Calculated properties

Calculations on Pd3Cu in Cmmm (-1.6% biaxial strain in the (001) plane) with PET-OMAD-S (machine-learned potential) yield an energy relative to the unstrained cell of 6.054 meV/atom and a mean in-plane stress, positive in tension of -4.421 GPa.